Calculated properties

## Ba3In2(AsO4)4 (P2_1/c, No. 14)
r²SCAN results
electron DOS effective mass: 0.42 m_0
effective DOS Nc (T = 300 K): 6.9e+18 cm⁻³
energy distance from the lowest conduction band to the next: 1.56 eV
hole effective mass mp*: 7.4 m_0
effective hole mass for density of states calculations: 7.1 m_0
effective valence band density of states (300 K): 4.8e+20 cm⁻³

## Li2TlInS4 (I-4)
r²SCAN + SOC results
valence-band ΔSO: 0.073 eV
energy separation of the spin-split valence bands: 0.00 meV
conduction-band spin splitting: 0.00 meV